LC-ωPBE-D3(BJ)/SMD//B3LYP-D4 gives the aqueous oxidation of the Si-Si bond of SiH2(OH)-Si(SiH3)3 (a cluster model of silicon) by peracetic acid (3 further explicit waters, etchant at 1 mol/L, an alternative to the lowest path found, multistep oxidation) (remark: this method missed its lab check) a maximum Gibbs energy rise from the reactants or any minimum to a later transition state at 25 °C of 99.6 kJ mol⁻¹.

r²SCAN+rVV10 predicts that single Sc atom on free-standing ML 1H-WS2 with a pair of nearest-neighbour vacant S columns (at the saddle point for penetration through the sheet) (remark: the spin state depends on the k-mesh) has a Hirshfeld atomic spin moment, Sc of 0.33 μB and a total magnetic moment of 1 μB.

LAK on r²SCAN geometries gives an H atom (neighbours In at 1.77 Å (which has 4 O), In at 2.44 Å (5 O); nearest O at 2.47 and 2.50 Å) at an O vacancy holding one H (charge -1; as H on metal; the missing O was bonded to 1 In, 1 Ga and 2 Zn; nearest metals Ga at 1.7 Å, Zn at 1.9 Å, In at 2.4 Å, Zn at 2.5 Å and Ga at 3.5 Å) in a-InGaZnO4 cooled at a rate of 3 × 10¹² K/s (remark: such values missed their lab check, which had only other elements; a learned potential made the glass; it may ionize in a larger cell; metals trap two of the electrons, and in HSE06 such forms are almost never as stable as charge +1) a C_Q (e²qQ/h) of ²H of 0.060 MHz and a quadrupolar asymmetry parameter η_Q of 0.06.

harmonic transition-state theory on RPBE//rev-vdW-DF2 gives the elementary step Rh(C2H4)2* + * → Rh(C2H4)* + C2H4* on Rh(111) a log10 of the forward rate constant in s⁻¹ at 200 °C of 10.7, a log10 of the forward rate constant in s⁻¹ at 300 °C of 10.9, a log10 of the forward rate constant in s⁻¹ at 400 °C of 11.1 and a lg(k_rev/s⁻¹) at 300 °C, site-normalised, unit coverages of 8.5.

PBE0-D3(BJ)//ωB97X-D3(BJ) gives the gas-phase dissociative ionization e⁻ + Mg(OH)(OMe) → Mg(OMe) + OH⁺ + 2 e⁻ (remark: not checked against measurements) a thermodynamic energy threshold E_thr at 0 K of 17.34 eV.

r²SCAN+rVV10 gives hydroxylated m-HfO2(001) (7.6 bridging OH/nm²) after adsorption of 3.8 HCl/nm² (1.05 nm² surface cell) (remark: from a provisional projection) an average H–O ICOHP of added H bonded to 1 O of -9.10 eV and an average covalent bond order ICOBI between H and O for newly added H bonded to 1 O of 0.75.

r²SCAN+rVV10 gives the Rh/o-ZrO2/Rh stack in short circuit ((001)-oriented Pca2_1 film, (111)-oriented metal) (8-cation-layer monodomain film, abrupt interfaces, face-centered cubic rhodium strained to match, cubic fluorite as the polarization reference) (remark: not checked against measurements) a polarization along the film normal for the mid-film structure at zero electric field, with respect to cubic fluorite of 61.1 μC/cm², an electric flux density D at mid-thickness of the film of 62.1 μC/cm², an ε_zz at the film center (relative to bulk at the same in-plane lattice) of -0.4 % and a bulk value of the average out-of-plane cation–anion polar shift of 0.29 Å.

ωB97X-D3(BJ) gives the transition state of the gas-phase protolysis SiCl(CH3)3 + HCl → SiCl2(CH3)2 + CH4 (singlet path) an interatomic distance R(H-C) of the incipient bond of 1.24 Å and a Mayer bond order of the forming H-C bond of 0.52.

ωB97M-V//ωB97X-D3(BJ) predicts that gaseous TiCp(NH2) (name: amido(cyclopentadienyl)titanium) (remark: the singlet is spin-contaminated, so the true gap is probably about twice this) has a singlet–triplet electronic energy gap (E_S − E_T) of 0.30 eV.

r²SCAN+rVV10 gives the reaction Si-O + H2O → Si-OH + H-O of one molecule with one Si-O bond in CaMgSi2O6 in non-crystalline form (at a representative 1.68 Å Si–O bond, with the attacked Si coordinated by 4 O, and the leaving O by 2 Si and 1 Ca at 89° and 124° to that bond) (remark: barely checked against measurements; a learned potential made the glass; other bonds change too; probably about 0.2 eV too low, to judge by coupled cluster on molecules; the search is unsure in glasses with a metal; includes the molecule's move from another atom, where it may react more easily) an energy barrier relative to the most stable pre-reaction complex at the bond of 0.98 eV.

harmonic transition-state theory on rev-vdW-DF2 gives the reaction SiCl2N(C(CH3)(NCH3))(CH3)* → SiClN(C(CH3)(NCH3))(CH3)* + Cl* on Sc/Si-terminated ScSi(010) (axes c < a < b) (remark: this method missed its lab check on barriers; the program warned about an electronic state) a lg(k_rev/s⁻¹) at 300 °C, site-normalised, unit coverages of 1.5.

r²SCAN on r²SCAN+rVV10 geometries gives a surface Ni atom (bonded to 6 Al and 4 Ni, and to W of the adsorbate; 0.2 Å below the adsorbate-free surface's top heavy atom) beside intact adsorbed WCl5 on pristine NiAl (110) facet (coverage = 1.08/nm2) (remark: may include a change of magnetic state) a Ni Bader charge (core-hole state, incl. hole charge) of -1.33 e and a spin moment on the nickel atom in the core-hole final state of -0.04 μB.

DFT-r2SCAN predicts that F-43m GaAs with [S_As] = 1.4×10²¹ cm⁻³ (6.25% of As sites) (neutral dopants in a periodic supercell, undoped r2SCAN lattice parameters, without SOC) (remark: the same calculation in HSE06 missed its lab check; the sampled k-points may miss some valleys) has an electron Drude effective mass of 0.247 m_e and a bare plasma frequency ω_p of 2.77 eV.

PBEsol (partly with r²SCAN force constants) + T-matrix and Boltzmann transport gives a Fe(i) center in β-silicon carbide (neutral charge state, spin moment 2 μ_B, defect density 1×10²⁰ cm⁻³) (remark: the same calculation in r2SCAN missed its lab check; leaves out scattering by the defect's spin or reorientation; may not be converged in the phonon mesh; from a small supercell, whose images affect the defect strongly; the force constants are rough) a drop in κ_lat at T = 300 K of 60 % and a defect-induced thermal resistivity at 300 K of 3.2 m K/kW.

DFT-PBEsol predicts that B20 PdAl (r2SCAN-relaxed structure) has a ⟨v_F⟩ of 6.29 ×10⁵ m/s.

DD-PBE0 gives hydrogen interstitial (H_i) in a-In-Ga-Zn-O with In:Ga:Zn = 2:1:1 (171-atom supercell, sample 8, E_F at the CBM, referenced to ½H2) (remark: a learned potential made the glass; not checked against measurements) a lowest defect formation energy over all sites, charge state +1 of -1.10 eV and a formation energy at the most stable site in charge state -1 (hydride only at charge -1) of 0.51 eV.